Simulation summary

crystal & symmetry & system & functional & remark & result \\
\hline
SiGe & P3m1 & (11-20) surface, 6.0 Å film, hydrogen-capped & PBE & - & valence band maximum below the vacuum level 4.76 eV \\
LuGaO3 (001) & C2/m & 17.9 Å thick & rev-vdW-DF2 & - & valence band maximum below the vacuum level 6.58 eV \\
Sr6N2BiSb & Fm-3m & - & PBE & - & formation energy per atom -0.90 eV atom⁻¹ \\
ZrSnS2Se2 & P3m1 & As substituting for S (site 1 of 2), 12.5% As & LDA & doubtful & cell spin magnetic moment 0.012 μ_B; maximum atom-resolved spin moment 0.002 μ_B \\
MgGeN2 (11-20) & P3m1 & 8.0 Å thick & PBEsol & - & valence band maximum below the vacuum level 4.95 eV \\
Zr2CN & P4/mmm & - & PBE & - & N(E) within ~0.4 eV of EF 0.254 states/eV per atom \\
GeSb2Se2Te2 & R3m & - & r²SCAN+rVV10 & doubtful: it includes the strain energy of another functional's geometry & formation energy per atom 0.00 eV atom⁻¹ \\
Cs2HfCl6 & Fm-3m & (110) surface, 10.9 Å film & HSE06@PBE & - & valence band maximum below the vacuum level 8.12 eV \\
Pt2Mo-type VNi2 & - & - & PBE & - & N(E) within ~0.2 eV of EF 0.848 states/eV per atom; average Fermi velocity 3.510 10⁵ m/s \\
Zn2Ti3O8 (0001) & R-3m & 4.7 Å thick & PBEsol & - & surface energy per unit area 0.38 J/m2 \\
In2GaAs2Sb & P3m1 & (11-20) surface, 4.3 Å film & PBE & doubtful: it includes the strain energy of another functional's geometry & surface energy per unit area 0.27 J/m2 \\
MgCd2Te3 & P3m1 & - & PBE & - & atomic volume 35.6 Å^3/atom \\
willemite-II Si3N4 & I-43d & C incorporated on the N sublattice, C doping level: 3.12% & PBE & doubtful & cell spin magnetic moment 1 μ_B; maximum atom-resolved spin moment 0.372 μ_B \\
Zr2CoP & P21/m & - & PBEsol & - & N(E) within ~0.2 eV of EF 0.842 states/eV per atom \\
PtZnO2 & P4/nmm & two-dimensional (2D) nanosheet, 3 monolayers & rev-vdW-DF2 & - & cleaving energy 0.49 J/m2 \\
alpha-Sb2Te3 & - & Mg incorporated on the Sb sublattice, Mg doping level: 7.14% & r²SCAN+D3(BJ) & - & cell parameter a 4.257 Å; lattice parameter c 30.84 Å; avg. dopant–NN distance (6 neighbors) 2.982 Å; atomic volume change ΔΩ/Ω0 -1.321 % \\